First-principles data

Calculations on a sheet of Sb2S3 with PBE yield an average nearest-neighbor distance of 2.725 Å, a thickness between the outermost atoms of 6.512 Å, a cell parameter a of 3.921 Å and a mean distance between the antimony site and the 6 closest atoms of 2.793 Å.
Calculations on ZrMoCN (#156) (+1.12% shear strain between [11-20] and [1-100]) with PBE yield an average nearest-neighbor distance of 2.231 Å, a minimum first-shell distance around N of 2.237 Å and a distance from nitrogen to the furthest atom in its first coordination sphere of 2.322 Å.
Calculations on CdCuO2 (R3m) (+1% uniaxial strain along [0001], other dimensions held) with PBE yield an average nearest-neighbor distance of 2.044 Å, a minimum first-shell distance around Cu of 1.979 Å and a distance from copper to the furthest atom in its first coordination sphere of 2.032 Å.
Calculations on ScPbPI2 (#187) (on the lattice of YPbPI2) with r2SCAN+rVV10 yield an average nearest-neighbor distance of 3.018 Å and a mean distance between the scandium site and the 3 closest atoms of 2.603 Å.
With PBEsol, we obtain for a sheet of VTe2 an average nearest-neighbor distance of 2.675 Å, a thickness between the outermost atoms of 3.473 Å, a cell parameter a of 3.525 Å and a mean distance between the vanadium site and the 6 closest atoms of 2.675 Å.
Calculations on Al4SeS3 (P3m1) (on the lattice of Ga4SeS3) with PBE+D3(BJ) yield an average nearest-neighbor distance of 2.355 Å and a mean distance between the aluminum site and the 4 closest atoms of 2.407 Å.
Calculations on a sheet of Tl2ClI (+1.5% biaxial strain in its plane) with PBE yield an average nearest-neighbor distance of 3.123 Å, a thickness between the outermost atoms of 3.269 Å, a minimum first-shell distance around Tl of 2.977 Å and a distance from thallium to the furthest atom in its first coordination sphere of 3.484 Å.
Calculations on Ga2NAs (#8) (+1% biaxial strain in the (001) plane, other dimensions held) with r²SCAN yield an average nearest-neighbor distance of 2.132 Å, a minimum first-shell distance around Ga of 1.943 Å and a distance from gallium to the furthest atom in its first coordination sphere of 2.397 Å.
With PBEsol, we obtain for Sr3Fe2O5 (#71) (+1% biaxial strain in the (001) plane, other dimensions held) an average nearest-neighbor distance of 2.095 Å, a minimum first-shell distance around Fe of 1.889 Å and a distance from iron to the furthest atom in its first coordination sphere of 1.912 Å.
With PBEsol, we obtain for SrMnTiSe4 (#74) (+3% biaxial strain in the (001) plane, other dimensions held) an average nearest-neighbor distance of 2.610 Å, a minimum first-shell distance around Ti of 2.547 Å and a distance from titanium to the furthest atom in its first coordination sphere of 2.685 Å.
Calculations on AlInO3 (R3c) (on the lattice of ScInO3) with PBEsol yield an average nearest-neighbor distance of 1.992 Å and a mean distance between the aluminum site and the 6 closest atoms of 2.089 Å.
With PBEsol, we obtain for YRe2SiC (#63) (+3.6% shear strain between [010] and [001]) an average nearest-neighbor distance of 2.190 Å, a minimum first-shell distance around Y of 2.691 Å and a distance from yttrium to the furthest atom in its first coordination sphere of 2.714 Å.
With PBEsol, we obtain for BiVO4 (#125) (+2.4% uniaxial strain along [100], other dimensions held) an average nearest-neighbor distance of 1.853 Å, a minimum first-shell distance around Bi of 2.445 Å and a distance from bismuth to the furthest atom in its first coordination sphere of 2.493 Å.
Calculations on Mg2Pb (#225) (+1.5% biaxial strain in the (001) plane, other dimensions held) with PBE yield an average nearest-neighbor distance of 3.024 Å, a minimum first-shell distance around Pb of 3.024 Å and a distance from lead to the furthest atom in its first coordination sphere of 3.024 Å.
With PBEsol, we obtain for TaWMoP3 (#38) (+2.4% uniaxial strain along [100], other dimensions held) an average nearest-neighbor distance of 2.485 Å, a minimum first-shell distance around W of 2.475 Å and a distance from tungsten to the furthest atom in its first coordination sphere of 2.489 Å.
With PBEsol, we obtain for TiTa2NbC4 (#8) (+3% biaxial strain in the (010) plane, other dimensions held) an average nearest-neighbor distance of 2.231 Å, a minimum first-shell distance around Ti of 2.223 Å and a distance from titanium to the furthest atom in its first coordination sphere of 2.261 Å.
With LDA, we obtain for Zr2GeSiO8 (I-4) (-3% uniaxial strain along [100], other dimensions held) an average nearest-neighbor distance of 1.763 Å, a minimum first-shell distance around Zr of 2.067 Å and a distance from zirconium to the furthest atom in its first coordination sphere of 2.281 Å.
With PBEsol, we obtain for ordered Sc0.8In0.2N (#12) (-1.5% uniaxial strain along [010], other dimensions held) an average nearest-neighbor distance of 2.200 Å, a minimum first-shell distance around In of 2.292 Å and a distance from indium to the furthest atom in its first coordination sphere of 2.314 Å.
With PBEsol, we obtain for Sn2Ge5S7 (#12) (on the lattice of Sn2Ge5Se7) an average nearest-neighbor distance of 2.607 Å and a mean distance between the sulfur site and the 6 closest atoms of 2.845 Å.
With PBEsol, we obtain for AgInCuSn (#6) (-3% uniaxial strain along [001], other dimensions held) an average nearest-neighbor distance of 2.689 Å, a minimum first-shell distance around Ag of 2.676 Å and a distance from silver to the furthest atom in its first coordination sphere of 3.295 Å.
With LDA, we obtain for PtNi3GeSi3 (#6) (+1.5% shear strain between [010] and [100]) an average nearest-neighbor distance of 2.299 Å, a minimum first-shell distance around Pt of 2.352 Å and a distance from platinum to the furthest atom in its first coordination sphere of 2.784 Å.
With PBEsol, we obtain for ScInGa2O6 (#146) (+1.5% shear strain between [1-100] and [11-20]) an average nearest-neighbor distance of 1.968 Å, a minimum first-shell distance around In of 2.107 Å and a distance from indium to the furthest atom in its first coordination sphere of 2.258 Å.
With PBEsol, we obtain for CuAlO2 (#194) (on the lattice of CuGaO2) an average nearest-neighbor distance of 1.913 Å and a mean distance between the aluminum site and the 6 closest atoms of 1.968 Å.
With PBEsol, we obtain for KBiTi2O6 (#123) (on the lattice of KBiHf2O6) an average nearest-neighbor distance of 2.207 Å and a mean distance between the titanium site and the 6 closest atoms of 2.056 Å.
Calculations on ScGaO3 (#155) (on the lattice of ScAlO3) with PBE yield an average nearest-neighbor distance of 1.969 Å and a mean distance between the gallium site and the 6 closest atoms of 2.004 Å.
With PBE, we obtain for RuB4 (#58) (+2.4% uniaxial strain along [100], other dimensions held) an average nearest-neighbor distance of 1.811 Å, a minimum first-shell distance around B of 1.733 Å and a distance from boron to the furthest atom in its first coordination sphere of 2.244 Å.
Calculations on In2Al3BN6 (Cm) (on the lattice of Ga2Al3BN6) with PBEsol yield an average nearest-neighbor distance of 1.766 Å and a mean distance between the indium site and the 4 closest atoms of 2.050 Å.
With PBEsol, we obtain for TiSn3S4Te4 (#160) (-2.4% biaxial strain in the (0001) plane, other dimensions held) an average nearest-neighbor distance of 2.602 Å, a minimum first-shell distance around Sn of 2.568 Å and a distance from tin to the furthest atom in its first coordination sphere of 2.625 Å.
With r²SCAN, we obtain for PbZrO3 (Amm2) (+1.6% biaxial strain in the (001) plane, other dimensions held) an average nearest-neighbor distance of 2.112 Å, a minimum first-shell distance around Zr of 2.031 Å and a distance from zirconium to the furthest atom in its first coordination sphere of 2.242 Å.
Calculations on LaScO3 (P63/mmc) (on the lattice of YScO3) with PBEsol yield an average nearest-neighbor distance of 2.063 Å and a mean distance between the lanthanum site and the 6 closest atoms of 2.310 Å.
With PBEsol, we obtain for In6Sn (C2/m) (+1.5% biaxial strain in the (001) plane, other dimensions held) an average nearest-neighbor distance of 3.244 Å, a minimum first-shell distance around Sn of 3.244 Å and a distance from tin to the furthest atom in its first coordination sphere of 3.470 Å.
With PBEsol, we obtain for Ir2PtNiSi4 (#6) (+2.4% biaxial strain in the (100) plane, other dimensions held) an average nearest-neighbor distance of 2.408 Å, a minimum first-shell distance around Pt of 2.417 Å and a distance from platinum to the furthest atom in its first coordination sphere of 3.077 Å.